Simulation summary

compound	space group	case	theory	remark	result
Cs2RbNbOF5	I4mm	-	r2SCAN	doubtful: a missing or small moment may come from starting with too little spin, or none	mean density of states in a window of roughly ±0.4 eV centred on EF 0.281 states/eV per atom
Cu3Al	I4/mmm	Pd replacing Cu (site 2 of 2), with 6.67% palladium	HSE06	-	mean density of states in a window of roughly ±0.4 eV centred on EF 0.245 states/eV per atom
HfSbTe	C2/m	-	HISS	-	mean density of states in a window of roughly ±0.4 eV centred on EF 0.175 states/eV per atom
Ti3GaC	Cmmm	-	PBEsol	-	mean density of states in a window of roughly ±0.4 eV centred on EF 0.680 states/eV per atom
CaZnIn	P31m	Ni substituting for Zn, 1 in 9	PBEsol	-	mean density of states in a window of roughly ±0.4 eV centred on EF 0.594 states/eV per atom
Sc2NbPt9	P4/mmm	Ni replacing Pt (site 2 of 4), 1 in every 18 substituted	r2SCAN+rVV10	-	mean density of states in a window of roughly ±0.4 eV centred on EF 0.404 states/eV per atom
WPt6Ag	P4/mmm	Li replacing Ag, 1 in every 4 substituted	HSE06	-	mean density of states in a window of roughly ±0.4 eV centred on EF 0.454 states/eV per atom
Ti2NbCo3	Imma	-	HSE06	-	mean density of states in a window of roughly ±0.4 eV centred on EF 0.350 states/eV per atom
Fe7Co5PdNi	P4mm	Ru replacing Co (site 3 of 5), with 20% ruthenium	PBEsol	-	mean density of states in a window of roughly ±0.4 eV centred on EF 0.979 states/eV per atom; spin polarization P close to the Fermi level -44.27 %; total spin magnetic moment of the cell 25.52 μ_B; max. atomic spin moment ms 2.832 μ_B
CaCoGa4	P21/m	Ni replacing Co, 1 in every 4 substituted	WC	-	mean density of states in a window of roughly ±0.4 eV centred on EF 0.459 states/eV per atom
Eu2Rh2Al8SiGe3	I4mm	-	r2SCAN	-	mean density of states in a window of roughly ±0.4 eV centred on EF 0.485 states/eV per atom; spin polarization P close to the Fermi level 57.58 %; max. atomic spin moment ms 6.480 μ_B
WC-type tantalum mononitride	-	-	r2SCAN+SOC	-	mean density of states in a window of roughly ±0.4 eV centred on EF 0.034 states/eV per atom
Au5AgGa	P4/mmm	Al replacing Ga, 1 in every 4 substituted	r2SCAN	-	mean density of states in a window of roughly ±0.4 eV centred on EF 0.272 states/eV per atom
Ni2AgIn	P-3m1	-	r2SCAN+rVV10	-	mean density of states in a window of roughly ±0.4 eV centred on EF 0.812 states/eV per atom
NbPd2	Immm	Mn substituting for Pd, 5.56% Mn	EV93	-	mean density of states in a window of roughly ±0.4 eV centred on EF 0.672 states/eV per atom; spin polarization P close to the Fermi level -6.60 %; total spin magnetic moment of the cell 3.385 μ_B; max. atomic spin moment ms 3.405 μ_B
HfZr2MoC4	P-1	-	r2SCAN	-	mean density of states in a window of roughly ±0.4 eV centred on EF 0.318 states/eV per atom
Mg7ScRh2Ag6	I4mm	-	OFR2	-	mean density of states in a window of roughly ±0.4 eV centred on EF 0.334 states/eV per atom
Hf3MoC4	P-1	B replacing C (next to 5 Hf and 1 Mo), 1 in every 16 substituted	r2SCAN+SOC	-	mean density of states in a window of roughly ±0.4 eV centred on EF 0.302 states/eV per atom
CeAgCd2	Fm-3m	-	PBEsol	-	mean density of states in a window of roughly ±0.4 eV centred on EF 2.414 states/eV per atom; spin polarization P close to the Fermi level 56.30 %; max. atomic spin moment ms 0.680 μ_B
TaSi2C3	Cm	Sc replacing Ta (site 2 of 2), 1 in every 6 substituted	LDA	-	mean density of states in a window of roughly ±0.4 eV centred on EF 0.231 states/eV per atom
Mg4LaCu	P-62m	-	r2SCAN	-	mean density of states in a window of roughly ±0.4 eV centred on EF 0.619 states/eV per atom
L12 VCo3	-	Re replacing vanadium, 1 in every 8 substituted	PBEsol	-	mean density of states in a window of roughly ±0.4 eV centred on EF 0.958 states/eV per atom
BaZnGa2Al	I-4m2	neutral Al-on-Zn antisite, 25-atom host supercell	r2SCAN-L	-	mean density of states in a window of roughly ±0.4 eV centred on EF 0.302 states/eV per atom
Sc6As2PSb3	C2/m	-	PBEsol	-	mean density of states in a window of roughly ±0.4 eV centred on EF 0.249 states/eV per atom; G_Hill 45.72 GPa; VRH-averaged elastic modulus E 116.0 GPa; highest Γ-point phonon frequency of the simulation cell 294.4 cm^-1; formation energy referenced to the R-3m phases of Sc2AsSb and Sc2PSb 2.032 meV per atom; ν (Hill average) 0.269
ordered In1.5Al2.5N3P	P3m1	neutral Al-on-In antisite (site 2 of 3), 64-atom host supercell	PBEsol	-	mean density of states in a window of roughly ±0.4 eV centred on EF 0.069 states/eV per atom
Ni3Cu3Sn2	Pmmm	-	HISS	-	mean density of states in a window of roughly ±0.4 eV centred on EF 0.320 states/eV per atom
TaMoSi	P-62m	Re replacing Mo, 1 in every 9 substituted	r2SCAN	-	mean density of states in a window of roughly ±0.4 eV centred on EF 0.297 states/eV per atom
MoPt9Cu2	P4/mmm	neutral Pt vacancy (site 1 of 4), 48-atom host supercell	r2SCAN+D3(BJ)	-	mean density of states in a window of roughly ±0.4 eV centred on EF 0.905 states/eV per atom
Nb4Co3Rh	Fmm2	-	HSE06	-	mean density of states in a window of roughly ±0.4 eV centred on EF 0.711 states/eV per atom
Pd5SnSi	P4/mmm	Ge replacing Si, 1 in every 4 substituted	r2SCAN	-	mean density of states in a window of roughly ±0.4 eV centred on EF 0.200 states/eV per atom
ditantalum nitride	P-31m	Sb replacing Ta, 1 in every 18 substituted	r2SCAN+SOC	-	mean density of states in a window of roughly ±0.4 eV centred on EF 0.370 states/eV per atom
Cu2InO4	I41/a	neutral Cu vacancy, 28-atom cell	BEEF-vdW	-	mean density of states in a window of roughly ±0.4 eV centred on EF 0.260 states/eV per atom; spin polarization P close to the Fermi level 8.92 %; total spin magnetic moment of the cell 0.565 μ_B; max. atomic spin moment ms 0.169 μ_B